First-principles data

Calculations on NaCa2Ga2N2F (P4/nmm) with DFT-r2SCAN yield a net spin moment of 0.00 μB per atom.
With r2SCAN+rVV10, we obtain for Sr2LaO3 (P-3m1) a net spin moment of 0.00 μB per atom.
Calculations on Ba3P2S8 (barium orthothiophosphate) (P21/c) with r2SCAN+rVV10 yield a net spin moment of 0.00 μB per atom.
Calculations on TiSnO3 (R3m) with DFT-HSE06 yield a net spin moment of 0.00 μB per atom.
Calculations on Sc4Rh3Sb3 (I-43d) with DFT-r2SCAN yield a net spin moment of 0.00 μB per atom.
With DFT-r2SCAN, we obtain for Li3AgAu2Te3 (C2/m) a net spin moment of 0.00 μB per atom.
Calculations on K4Tl4Al6Si6O24ClF (P23) with DFT-r2SCAN yield a net spin moment of 0.00 μB per atom.
Calculations on ordered Ta0.25Nb0.75S2 (P-6m2) with vdW-DF-cx yield a net spin moment of 0.00 μB per atom.
With DFT-r2SCAN, we obtain for ordered Na1.5Li0.5Mg2AlP3O12 (C2) a net spin moment of 0.00 μB per atom.
With r2SCAN+rVV10, we obtain for Cs2KSb (F-43m) a net spin moment of 0.00 μB per atom.
With DFT-r2SCAN, we obtain for RhBe8Ga (R-3m) a net spin moment of 0.00 μB per atom.
With DFT-r2SCAN, we obtain for SmHgW2O8 (P-1) (remark: 4f moments left out) a net spin moment of 0.00 μB per atom.
With r2SCAN+D4, we obtain for Hg9Al2Ge4F24 (P-3) a net spin moment of 0.00 μB per atom.
With DFT-r2SCAN, we obtain for KCuHgSiTe4 (P31) a net spin moment of 0.00 μB per atom.
Calculations on LiCr(TeO3)2 (I-42d) with r2SCAN+U yield a net spin moment of 0.30 μB per atom.
With DFT-r2SCAN, we obtain for Pd3CuH4 (Pbam) a net spin moment of 0.00 μB per atom.